{"formula": "Ni₂Mo₃O₈", "sg": "No. 186", "case": "nickel-site gallium (Ga_{Ni}) (4-fold site), substitution level 1/4", "xc": "AM05", "net spin moment of the cell [μB]": 5, "largest spin moment on one atom [μB]": 1.435}
{"formula": "ordered Ga₀.₅Al₀.₅P", "sg": "No. 25", "case": "neutral gallium vacancy (V_{Ga}) (site 2 of 2), calculated in a cell of 48 atoms", "xc": "GGA-PBEsol", "remark": "doubtful: the moment doesn't fit the electron count, so bands are partly filled on this k-mesh", "net spin moment of the cell [μB]": 0.667, "largest spin moment on one atom [μB]": 0.121}
{"formula": "K₂NaSbCl₆", "sg": "No. 146", "case": "neutral potassium vacancy (V_{K}) (site 1 of 2), calculated in a cell of 30 atoms", "xc": "r²SCAN", "net spin moment of the cell [μB]": 1, "largest spin moment on one atom [μB]": 0.211}
{"formula": "BaLu₂O₄", "sg": "No. 141", "case": "oxygen-site phosphorus (P_{O}), substitution level 1/16", "xc": "r2SCAN+D3(BJ)", "net spin moment of the cell [μB]": 1, "largest spin moment on one atom [μB]": 0.582}
{"formula": "CaMgGe", "sg": "P4/nmm", "case": "Sb substituting for Ge, 1 in 8", "xc": "r²SCAN", "remark": "doubtful: the moment doesn't fit the electron count, so bands are partly filled on this k-mesh", "net spin moment of the cell [μB]": 0.796, "largest spin moment on one atom [μB]": 0.039}
{"formula": "ordered HfSn₀.₅Ge₀.₅O₄", "sg": "No. 47", "case": "neutral hafnium vacancy (V_{Hf}) (site 2 of 3), calculated in a cell of 24 atoms", "xc": "TPSS", "net spin moment of the cell [μB]": 3.95, "largest spin moment on one atom [μB]": 0.502}
{"formula": "MnZnTi2O6", "sg": "R3", "case": "Cd substituting for Zn, 1 in 4", "xc": "GGA-PBEsol", "net spin moment of the cell [μB]": 20, "largest spin moment on one atom [μB]": 4.047}
{"formula": "NiWO₄", "sg": "No. 13", "case": "tungsten-site gallium (Ga_{W}), substitution level 1/4", "xc": "r²SCAN", "remark": "not the ground state", "net spin moment of the cell [μB]": 5, "largest spin moment on one atom [μB]": 1.594}